First-principles data

Crystal  Symmetry  System  Method  Remark  Result
Cl-covered diamond(100) at 7.9 Cl atoms/nm², starting from the clean (2×1) symmetric-dimer surface  -  1.01 nm² cell  rev-vdW-DF2//r2SCAN+rVV10  r2SCAN+rVV10 missed its lab check on level shifts; r2SCAN+rVV10's magnetism here may be an artefact  vacuum level shift relative to the unmodified surface, referenced to the electrostatic potential deep in the slab -0.01 eV
ScAl  Pm-3m, cubic  La impurity, rich limits set by the pure elements or spontaneous vacancies, ignoring other compounds  RPBE on r2SCAN geometries  the same calculation in r2SCAN missed its lab check; may not be converged with the cell's size; this route is in doubt  equilibrium activation energy Q for diffusion via Sc vacancies in the Sc-rich limit, measured from its lowest-energy site 2.43 eV; Q (V_Al mechanism, equilibrium, Sc-rich, from the most stable site) 2.99 eV; Q (V_Sc mechanism, equilibrium, Al-rich, from the most stable site) 1.56 eV; equilibrium activation energy Q for diffusion via Al vacancies in the Al-rich limit, measured from its lowest-energy site 5.58 eV
a-In–Ga–Zn–O with cation ratio In:Ga:Zn = 10:1:1  -  In atom (bonded to 5 O; to 6 O without the defect; 2.25 Å from the defect) at an O vacancy with one H 2.5 Å away (charge -1; as H on metal; the missing O was bonded to 2 In and 1 Ga; the metals nearest to the vacant site are In at 1.4 Å, Ga at 1.6 Å, In at 2.2 Å, In at 3.2 Å and In at 3.5 Å)  HSE06 on r2SCAN geometries  such values missed their lab check, which had only other elements; a learned potential made the glass; metals trap two of the electrons, and in HSE06 such forms are almost never as stable as charge +1  ¹¹⁵In NQCC (C_Q) 204 MHz
hydroxylated monoclinic HfO2(-111) with 2.3 terminal and 2.3 bridging OH/nm²  -  reaction O-H* + Mn(EtCp)2 → O-Mn(EtCp)* + EtCpH (first ligand exchange), 1.31 nm² cell  r2SCAN+rVV10  -  Mn–O distance for the bond formed in the reaction, in the product 1.96 Å